DFT results

r²SCAN + spin-orbit coupling predicts that hole transport in tetragonal Pd<sub>5</sub>GaAs [P4/mmm] (remark: The undoped crystal's own electrons and holes change the coefficient by 10 μV/K or more up to 10²⁰ per cm³ at 300 K, up to 10²¹ at 600 K and up to 10²¹ at 900 K, and the second set's often at heavier doping and lower temperature too. Those values hang on the overlap, and on giving electrons and holes the same relaxation time. r2SCAN can close a real gap) has a 600 K Seebeck coefficient when doped to 1e+18 carriers per cubic centimeter of 6 uV/K, a 600 K Seebeck coefficient when doped to 1e+19 carriers per cubic centimeter of 6 uV/K, a 600 K Seebeck coefficient when doped to 1e+20 carriers per cubic centimeter of 7 uV/K and a 600 K Seebeck coefficient when doped to 1e+21 carriers per cubic centimeter of 15 uV/K.
HSE06 + spin-orbit coupling predicts that electron transport in monoclinic CaMg(AsO<sub>4</sub>)F [C2/c] has a 600 K Seebeck coefficient when doped to 1e+18 carriers per cubic centimeter of -488 uV/K, a 600 K Seebeck coefficient when doped to 1e+19 carriers per cubic centimeter of -292 uV/K and a 600 K Seebeck coefficient when doped to 1e+20 carriers per cubic centimeter of -120 uV/K.